Calculated properties

| Compound | System | Method | Remark | Lower bound on log₁₀(r_TiN(100)/r_SiO2) at 150 °C | Upper limit of log10 of the uptake rate on TiN(100) over that on SiO2 at 150 °C |
|---|---|---|---|---|---|
| bare TiN(100) against amorphous SiO2 terminated by 4.1 OH per nm² | initial uptake of (2,4-dimethylpentadienyl)(ethylcyclopentadienyl)ruthenium after the inhibitor acetylacetone (enol) (100 Pa; a full layer wherever it stays), precursor gas at 10 Pa | transition-state theory on optB88-vdW//r²SCAN+rVV10 (no better than guessing on published processes) | r2SCAN+rVV10 missed its lab check on sticking probabilities; first steps on ideal surfaces, not a film's selectivity; one patch of a glass that a learned potential made; the limits are for a further step that takes 1 s or no time; the slab has a lower form; this approach missed its lab check on selectivity; uptake on SiO2 is rough; uptake on TiN(100) is rough | -62.3 | -58.0 |